Computed values

Compound	Symmetry	Case	Functional	Remark	Result
Cd2Sn2P3As	#5	-	PET-OMat-S+D3(BJ) (machine-learned potential)	-	elastic Debye temperature 266.1 K
lead dichloride	#225	neutral interstitial Pb, 24-atom cell, Pb-rich	rVV10	-	defect formation energy 2.29 eV
La2PtZn3Ga4	#115	neutral interstitial Zn, 30-atom cell, from the pure elements	DFT-r2SCAN	-	defect formation energy 1.53 eV
Ag4Zn3	#65	neutral vacant Ag site (15-fold site), 28-atom cell, Zn-rich	DFT-HSE06	doubtful: it includes the strain energy of another functional's geometry	defect formation energy 0.82 eV
Ti2In3	#83	-	DFT-PBEsol	-	lowest optical phonon at the zone centre (negative if imaginary) 96.80 cm⁻¹
AuGaTe2	#122	-	DFT-r2SCAN	-	lattice constant a 6.254 Å; lattice constant c 12.28 Å; density 7.218 g/cm³; mean distance to the nearest neighbour 2.675 Å; mean distance from Au to its 4 nearest neighbours 2.727 Å
LaPdAuSn2	#129	neutral vacant Au site, 30-atom cell, from the pure elements	DFT-PBEsol	-	defect formation energy 1.04 eV
MnCr2TeO8	#65	-	PBEsol+DMFT	not the ground state	largest lasting moment of a d shell in the paramagnet 2.970 μB; largest instantaneous moment of a d shell 3.123 μB